Computed values

At the r²SCAN level, Sn2PbSi (P-6m2) shows a density of electronic states g(E) within roughly 0.2 eV on either side of the Fermi level of 0.157 states/eV per atom.
According to HSE12, HfTaNbRu₃ (P4mm, #99) has a density of electronic states g(E) within roughly 0.2 eV on either side of the Fermi level of 0.655 states/eV per atom.
At the r²SCAN level, Zr5Mo (C2/m) (+2.4% biaxial strain in the (001) plane, other dimensions held) shows a density of electronic states g(E) within roughly 0.2 eV on either side of the Fermi level of 1.278 states/eV per atom, a strain energy per atom of 17.76 meV/atom and a direction-averaged in-plane stress σ_ip (positive for tension) of 5.093 GPa.
At the HSE level, CoNiAl2 (P4/mmm) (on the lattice of CoNiZn2) shows a density of electronic states g(E) within roughly 0.2 eV on either side of the Fermi level of 0.204 states/eV per atom, a spin polarization around the Fermi energy of 12.26 % and a largest local spin magnetic moment μ_spin of 1.349 μ_B.